MgSnF<sub>4</sub> (C2) was studied in r²SCAN+rVV10, where its average partial charge on magnesium by Bader partitioning equals 1.80 e, its average partial charge on tin by Bader partitioning equals 1.60 e and its average partial charge on fluorine by Bader partitioning equals -0.85 e.
Y<sub>7</sub>Ga<sub>3</sub>N<sub>2</sub> (Cmmm) was studied in DFT-r2SCAN, where its average partial charge on yttrium by Bader partitioning equals 1.49 e, its average partial charge on gallium by Bader partitioning equals -2.11 e and its average partial charge on nitrogen by Bader partitioning equals -2.06 e.
C12HNF10 (C2) was studied in r²SCAN+rVV10, where its average partial charge on carbon by Bader partitioning equals 0.62 e, its average partial charge on hydrogen by Bader partitioning equals 0.47 e, its average partial charge on nitrogen by Bader partitioning equals -1.28 e and its average partial charge on fluorine by Bader partitioning equals -0.66 e.
Within DFT-r2SCAN, HfIrAl5 (P4/mmm) is found to have an average partial charge on hafnium by Bader partitioning of 0.94 e, an average partial charge on iridium by Bader partitioning of -5.05 e and an average partial charge on aluminum by Bader partitioning of 0.82 e.
Within r²SCAN+U, UTl3F7 (Cm) is found to have an average partial charge on thallium by Bader partitioning of 0.88 e, an average partial charge on uranium by Bader partitioning of 2.86 e and an average partial charge on fluorine by Bader partitioning of -0.78 e.
K<sub>8</sub>O<sub>3</sub>I<sub>2</sub> (C2/m) was studied in r²SCAN+rVV10, where its average partial charge on potassium by Bader partitioning equals 0.78 e, its average partial charge on oxygen by Bader partitioning equals -1.51 e and its average partial charge on iodine by Bader partitioning equals -0.85 e.
Ru2ZrSi (Cmcm) was studied in DFT-r2SCAN, where its average partial charge on ruthenium by Bader partitioning equals -0.94 e, its average partial charge on zirconium by Bader partitioning equals 1.65 e and its average partial charge on silicon by Bader partitioning equals 0.22 e.
double perovskite La<sub>2</sub>MgRhO<sub>6</sub> was studied in DFT-r2SCAN, where its average partial charge on lanthanum by Bader partitioning equals 2.15 e, its average partial charge on magnesium by Bader partitioning equals 1.76 e, its average partial charge on rhodium by Bader partitioning equals 1.59 e and its average partial charge on oxygen by Bader partitioning equals -1.27 e.
ordered Nb<sub>2</sub>Ga<sub>0.5</sub>Al<sub>0.5</sub> (P4/mcc) was studied in DFT-r2SCAN, where its average partial charge on niobium by Bader partitioning equals 0.42 e, its average partial charge on gallium by Bader partitioning equals -1.13 e and its average partial charge on aluminum by Bader partitioning equals -0.56 e.
InNbF<sub>6</sub> (Fm-3m) was studied in DFT-r2SCAN, where its average partial charge on indium by Bader partitioning equals 1.01 e, its average partial charge on niobium by Bader partitioning equals 3.17 e and its average partial charge on fluorine by Bader partitioning equals -0.70 e.
Within r²SCAN+rVV10, C3H7ClN6 (C2/m) is found to have an average partial charge on carbon by Bader partitioning of 1.75 e, an average partial charge on hydrogen by Bader partitioning of 0.50 e, an average partial charge on nitrogen by Bader partitioning of -1.33 e and an average partial charge on chlorine by Bader partitioning of -0.78 e.
Sr8Rh3NbO16 (I-42m) was studied in DFT-r2SCAN, where its average partial charge on strontium by Bader partitioning equals 1.60 e, its average partial charge on rhodium by Bader partitioning equals 1.53 e, its average partial charge on niobium by Bader partitioning equals 2.77 e and its average partial charge on oxygen by Bader partitioning equals -1.26 e.
Rb<sub>2</sub>AgTaSe<sub>4</sub> (Fddd) was studied in r²SCAN+rVV10, where its average partial charge on rubidium by Bader partitioning equals 0.82 e, its average partial charge on silver by Bader partitioning equals 0.21 e, its average partial charge on tantalum by Bader partitioning equals 1.77 e and its average partial charge on selenium by Bader partitioning equals -0.91 e.
Within r²SCAN+rVV10, Y<sub>2</sub>Te<sub>3</sub> (P2<sub>1</sub>/m) is found to have an average partial charge on yttrium by Bader partitioning of 1.85 e and an average partial charge on tellurium by Bader partitioning of -1.23 e.
Cr4O2SeS (Pm) was studied in DFT-r2SCAN, where its average partial charge on chromium by Bader partitioning equals 1.28 e, its average partial charge on oxygen by Bader partitioning equals -1.34 e, its average partial charge on selenium by Bader partitioning equals -1.16 e and its average partial charge on sulfur by Bader partitioning equals -1.28 e.
Cs<sub>2</sub>CrPu<sub>3</sub>O<sub>12</sub> (C2/m) was studied in r²SCAN+U, where its average partial charge on cesium by Bader partitioning equals 0.92 e, its average partial charge on chromium by Bader partitioning equals 1.98 e, its average partial charge on plutonium by Bader partitioning equals 2.72 e and its average partial charge on oxygen by Bader partitioning equals -1.00 e.